Simulation summary

formula, space group, system, theory, remark, result
Cu3AsSSe3, "I-42m, #121", random solid solution, r2SCAN meta-GGA, -, mean separation between nearest-neighbor copper and sulfur atoms 2.27 Å; mean separation between nearest-neighbor copper and selenium atoms 2.39 Å; mean separation between nearest-neighbor arsenic and sulfur atoms 2.33 Å; mean separation between nearest-neighbor arsenic and selenium atoms 2.44 Å
monoclinic N10Si7Sr, "Pc, #7", La on the Sr site, r2SCAN with HSE06 band edges, further charges may be stable, N_unpaired (q = +1) 0.00; N_unpaired (q = 0) 1
ZnInGaO4, R3m, Ba on In's site, HSE06 hybrid DFT, further charges may be stable, trap level Et − Ev (0/−) 0.53 eV; trap depth Ec − Et (0/−) 2.50 eV
scheelite O4SrW, -, "La on the Sr site, at the defect's most favorable μ limit", r2SCAN with HSE06 band edges, further charges may be stable, formation energy in the +1 charge state with the Fermi level at the valence band maximum -4.15 eV; formation energy in the 0 charge state with the Fermi level at the valence band maximum 0.50 eV
monoclinic IrO6PdSr2(31-1) slab, "C2/m, #12", "O-terminated, with O, O and Sr2PdIr beneath", r2SCAN meta-GGA, -, calculated band gap at the surface 0.31 eV
YBi(AsO4)2, I-4m2, "(101) surface, ending in Bi over 2 O, from the bulk band edges", HSE06 hybrid DFT, -, conduction band minimum below the vacuum level 1.8 eV
K3Zr(SO4)F5·H2O, P21/c, "(021) surface, ending in H (out of K2FH) over O (out of OF), K, H, F (out of OF), OF, KOF, OF, K2F (out of K2FH) and S, from the bulk band edges", HSE06 hybrid DFT, -, conduction band minimum below the vacuum level 0.4 eV
sinoite (N2OSi2), -, interstitial H next to P on the Si site, HSE06 hybrid DFT, some electrons of P_Si–H_i(-4) may be the host's own; P_Si–H_i(-4) may not be converged; the host may rearrange around P_Si–H_i(-4), net magnetic moment of the defect with charge -4 0 Bohr magnetons
orthorhombic HfO2, "Pca2_1, #29", Ta on the Hf site next to Sr on the Hf site, HSE06 hybrid DFT, the host may rearrange around Sr_Hf–Ta_Hf(+1), metastable trap level Et − Ev (+/0) 1.20 eV; metastable trap depth Ec − Et (+/0) 4.89 eV
Rb2TbYO4, P-3m1, Mg on Y's site, r2SCAN with HSE06 band edges, -, "zero-phonon line (ZPL) for electron capture at q = 0 3.96 eV; relaxation energy for electron capture in charge state 0 1.19 eV; ⟨ħω⟩ (e⁻ capture, initial q = 0) 46 meV; Huang–Rhys factor (lower bound) for electron capture in the 0 charge state 26.1; classical nonradiative multiphonon (NMP) barrier for electron capture in charge state 0 1.61 eV; luminescence band maximum for radiative capture of an electron by the defect with charge 0 2.77 eV"
orthorhombic PtS5Ta, "Cmcm, #63", -, r2SCAN+rVV10, -, exfoliation energy per unit area 19.3 meV/Å^2; layer exfoliation energy (ΔE_exf) 63 meV atom⁻¹; single-layer electronic density of states at the Fermi energy 0.16 per eV per atom; work function W of the 2D sheet 6.24 eV; layer thickness between outermost atomic planes 3.62 Å
Sr0.257Ba0.743O2, I4/mmm, random alloy, r2SCAN meta-GGA, -, mean atomic volume 16 Å³ per atom
hexagonal B2Gd(10-11) slab, "P6/mmm, #191", "B-terminated, with Gd beneath", r2SCAN meta-GGA, -, mean of the two principal surface stresses (tension positive) 2.4 N/m
monoclinic GeO4Pd, "C2/m, #12", "Ge self-interstitial, chemical potentials set by the host's decomposition products", r2SCAN+rVV10 with HSE06 band edges, further charges may be stable, formation energy in the +4 charge state with the Fermi level at the valence band maximum -4.82 eV; formation energy in the +3 charge state with the Fermi level at the valence band maximum -3.55 eV
monoclinic CeKS4Si(001) slab, "P2_1/m, #11", "K-terminated, with S beneath", r2SCAN+rVV10, -, local moment on the cerium atoms nearest the surface 0.99 Bohr magnetons
orthorhombic Al2Ca2Hf2O9, "Pbcn, #60", "missing O atom, 8d: 0.01, 0.23, 0.93", HSE06 hybrid DFT, further charges may be stable, trap level Et − Ev (2+/0) 3.94 eV; trap depth Ec − Et (2+/0) 2.91 eV; trap level Et − Ev (0/−) 6.24 eV; trap depth Ec − Et (0/−) 0.61 eV; trap level Et − Ev (−/2−) 6.27 eV; trap depth Ec − Et (−/2−) 0.57 eV
monoclinic La2O4Zn(111) slab, "C2/m, #12", "Zn-terminated, with O beneath", r2SCAN meta-GGA, -, occupied surface-state level above the bulk VBM 0.13 eV; mean of the two principal surface stresses (tension positive) 1.4 N/m
scheelite-type O4VY, -, "vanadium self-interstitial, at the defect's most favorable μ limit", r2SCAN with HSE06 band edges, -, formation energy in the -1 charge state with the Fermi level at the valence band maximum 5.20 eV
monoclinic HfO4Zr, "Pc, #7", "interstitial H next to a missing Hf atom, ordered mixed crystal", r2SCAN meta-GGA, the host may rearrange around v_Hf–H_i(+1); the host may rearrange around v_Hf–H_i(0), trap level Et − Ev (+/0) 0.51 eV
hexagonal AsBaLi, "P-6m2, #187", Mg on the Li site, r2SCAN+rVV10 with HSE06 band edges, -, N_unpaired (q = +1) 0.00; N_unpaired (q = 0) 1
orthorhombic Ga5P3Se3, "Pmm2, #25", "F on the Se site, 1b site (0, 0.5, 0.26)", DD-RSH-CAM, further charges may be stable, trap level Et − Ev (+/−) 1.31 eV; trap depth Ec − Et (+/−) 0.49 eV
Sr3V1.5P0.5O8, R-3m, random alloy, r2SCAN meta-GGA, -, formation energy -3.1 eV/atom
triclinic PS2ScSe2, "P-1, #2", -, r2SCAN+rVV10, -, layer thickness between outermost atomic planes 5.11 Å; interlayer d-spacing of the bulk 6.90 Å; nearest atom-pair distance across the interlayer gap 3.63 Å
wurtzite BeO, -, B on the Be site next to B on the Be site, HSE06 hybrid DFT, -, trap level Et − Ev (2+/0) 6.07 eV; trap depth Ec − Et (2+/0) 3.51 eV; trap level Et − Ev (0/−) 7.50 eV; trap depth Ec − Et (0/−) 2.08 eV; trap level Et − Ev (−/2−) 7.78 eV; trap depth Ec − Et (−/2−) 1.79 eV
rutile TiO2, P42/mnm, F on O's site next to F on O's site, HSE06 hybrid DFT, sensitive to the host's soft mode, metastable trap level Et − Ev (2+/+) 3.15 eV; metastable trap depth Ec − Et (2+/+) 0.24 eV; metastable trap level Et − Ev (+/0) 3.11 eV; metastable trap depth Ec − Et (+/0) 0.28 eV
monoclinic F5Mn(001) slab, "P2_1, #4", "terminated by a half-occupied layer of F, with F, Mn, a half-occupied layer of F and F beneath", r2SCAN+rVV10, "The electron affinity lies outside the usual range, so it may be wrong", displacement of surface fluorine atoms away from the middle of the slab -0.01 Å
orthorhombic NiSi2Tm(131) slab, "Cmcm, #63", "Ni-terminated, with Si beneath", r2SCAN meta-GGA, -, displacement of surface nickel atoms away from the middle of the slab -0.28 Å
MgZnSi2As4, I-4, "(110) surface, ending in As over ZnSi and, on the other side, ending in MgSiAs2 over As", r2SCAN meta-GGA, -, surface energy averaged over both terminations 0.73 J/m2; unoccupied surface-state position below the conduction band edge 0.64 eV; directionally averaged mean tensile surface stress f 0.9 N/m
CuGa2AsTe2, I-4m2, Cu vacancy, DD-RSH-CAM, -, trap level Et − Ev (0/−) 0.03 eV; trap depth Ec − Et (0/−) 1.14 eV
c-Si, -, "substitutional Sb atom, at the defect's most favorable μ limit", r2SCAN with HSE06 band edges, further charges may be stable, formation energy in the +1 charge state with the Fermi level at the valence band maximum 0.12 eV; formation energy in the 0 charge state with the Fermi level at the valence band maximum 1.23 eV
orthorhombic AsLaS3(010) slab, "Pna2_1, #33", "S-terminated, with 2 S beneath", r2SCAN meta-GGA, -, unoccupied surface-state position below the conduction band edge 0.96 eV; mean of the two principal surface stresses (tension positive) 1.0 N/m
orthorhombic CaIn4Ir(211) slab, "Pmma, #51", "IrIn-terminated, with Ca beneath", r2SCAN meta-GGA, -, surface energy γ 0.9 J/m2